When SrAl<sub>3</sub>Si (space group I4mm, no. 107) is calculated with DFT (r2SCAN), the a-axis lattice constant is 4.456 Å and the lattice parameter c is 10.68 Å.
When a neutral vacancy on the Ti sublattice (VTi) (site 1 of 2) in Ti<sub>3</sub>WSi<sub>8</sub> (space group C222, no. 21) (cell size N<sub>atoms</sub> = 24) is calculated with DFT (PBEsol), the average DOS within approximately ±0.4 eV of the Fermi level is 0.326 states/eV per atom.